Computed values

crystal, space group, system, method, remark, result
KHTe, #1, -, DFT-PBEsol, -, Poisson's ratio νH in the Hill approximation 0.359
MgZn₇S₄Se₄, #1, "Cu_Zn center (site 2 of 7), 1 in 14", DFT-HSE06, doubtful, total spin moment ms of the cell 1 μ_B